{"compound": "KNa2Sb(110)", "space_group": "Fm-3m, cubic", "system": "film thickness 8.2 Å", "method": "rev-vdW-DF2", "ionization potential (IP) [eV]": 3.52}
{"compound": "Rb2PdF6(111)", "space_group": "Fm-3m, cubic", "system": "film thickness 9.9 Å", "method": "BEEF-vdW", "ionization potential (IP) [eV]": 7.27}
{"compound": "Li2TaO3", "space_group": "C2/m", "system": "(010) surface, 13.2 Å film", "method": "TASK", "ionization potential (IP) [eV]": 3.24}
{"compound": "Sr2CoPtO6", "space_group": "I4/m", "system": "(100) surface, 10.5 Å film", "method": "HSE06 hybrid DFT", "ionization potential (IP) [eV]": 5.58}
{"compound": "Cd2SnSiAs4(100)", "space_group": "I-4, tetragonal", "system": "film thickness 12.0 Å", "method": "r2SCAN meta-GGA", "ionization potential (IP) [eV]": 4.96}
{"compound": "In3Ga2PAs4(010)", "space_group": "Cm, monoclinic", "system": "film thickness 6.2 Å", "method": "r2SCAN+rVV10", "ionization potential (IP) [eV]": 5.27}
{"compound": "MgCdS2(100)", "space_group": "P-4m2, tetragonal", "system": "film thickness 14.2 Å", "method": "HSE06 hybrid DFT", "ionization potential (IP) [eV]": 6.71}
{"compound": "CsIF(110)", "space_group": "I4/mmm, tetragonal", "system": "film thickness 12.3 Å", "method": "r2SCAN meta-GGA", "ionization potential (IP) [eV]": 5.39}
{"compound": "2H-YCuO2(11-20)", "space_group": "P63/mmc, hexagonal", "system": "film thickness 3.5 Å", "method": "DFT (PBEsol)", "ionization potential (IP) [eV]": 4.80}
{"compound": "InGeS3", "space_group": "P-31m, trigonal", "system": "free-standing 2D crystal, 2 layers thick", "method": "r2SCAN+D3(BJ)", "ionization potential (IP) [eV]": 6.49}
{"compound": "HgP2", "space_group": "P43212", "system": "(001) surface, 9.8 Å film", "method": "HSEsol", "ionization potential (IP) [eV]": 5.16}
{"compound": "Cs2RbScF6", "space_group": "Fm-3m", "system": "(110) surface, 9.9 Å film", "method": "HSE06 hybrid DFT", "ionization potential (IP) [eV]": 8.60}
{"compound": "Pb2SeTe(110)", "space_group": "P4/nmm, tetragonal", "system": "film thickness 9.4 Å", "method": "HSE12", "ionization potential (IP) [eV]": 4.78}
{"compound": "CsTeSe3(001)", "space_group": "P21/c, monoclinic", "system": "film thickness 19.6 Å", "method": "v2-sregTM", "ionization potential (IP) [eV]": 3.96}
{"compound": "HfSn2Se6", "space_group": "R-3, rhombohedral", "system": "free-standing 2D crystal, 2 layers thick", "method": "HISS", "remark": "doubtful: this k-mesh is coarse for a metal", "ionization potential (IP) [eV]": 7.04}
{"compound": "CuGeAsSe(11-20)", "space_group": "R3m, rhombohedral", "system": "film thickness 7.9 Å", "method": "r2SCAN+SOC", "ionization potential (IP) [eV]": 5.13}
{"compound": "CdZnS2(110)", "space_group": "I-42d, tetragonal", "system": "film thickness 6.0 Å", "method": "vdW-DF-cx", "ionization potential (IP) [eV]": 5.84}
{"compound": "In4AlP2As3(010)", "space_group": "Cm, monoclinic", "system": "film thickness 4.2 Å", "method": "r2SCAN meta-GGA", "ionization potential (IP) [eV]": 5.58}
{"compound": "Sc2InN3(010)", "space_group": "Pmmn, orthorhombic", "system": "film thickness 9.1 Å", "method": "r2SCAN+D3(BJ)+SOC", "ionization potential (IP) [eV]": 4.00}
{"compound": "marcasite-type osmium ditelluride(010)", "system": "film thickness 16.0 Å", "method": "r2SCAN+rVV10", "ionization potential (IP) [eV]": 4.88}
{"compound": "KAl2NbO6(001)", "space_group": "C2/c, monoclinic", "system": "film thickness 5.7 Å", "method": "TASK", "ionization potential (IP) [eV]": 6.13}
{"compound": "In5N2P3(010)", "space_group": "Cm, monoclinic", "system": "film thickness 3.9 Å", "method": "HISS", "ionization potential (IP) [eV]": 6.31}
{"compound": "Ti2RuNiSb2(110)", "space_group": "I-42d, tetragonal", "system": "film thickness 6.3 Å", "method": "HISS", "ionization potential (IP) [eV]": 4.51}
{"compound": "CaPb2Te3", "system": "film with its surfaces parallel to the (010) planes, approximately 10 Å thick, with Sr on the outermost Ca sites", "method": "DFT (PBEsol)", "ionization potential (IP) [eV]": 4.35}